Computed values

formula & symmetry & theory & electronic permittivity by r2SCAN & lab value \\
\hline
Rb5AuSe2 & I4/mcm & DFT-r2SCAN & 5.51 & - \\
orthorhombic ZnBe$_3$Se$_4$ & #31 & DFT-r2SCAN & 5.78 & - \\
ThMo6Se3S5 & R3 & DFT-r2SCAN & 14.93 & - \\
monoclinic CdSe$_2$O$_5$ & #15 & DFT-r2SCAN & 3.67 & - \\
orthorhombic Li$_2$Te & #62 & DFT-r2SCAN & 5.37 & - \\
chalcopyrite CdSnP$_2$ & #122 & DFT-r2SCAN & 10.58 & electronic permittivity = 10 (chalcopyrite) \\
monoclinic LiSr$_3$Ca$_2$YMg$_{11}$N$_{12}$ & #8 & DFT-r2SCAN & 5.41 & - \\
orthorhombic Sc$_4$Se$_3$SCl$_4$ & #35 & DFT-r2SCAN & 5.37 & - \\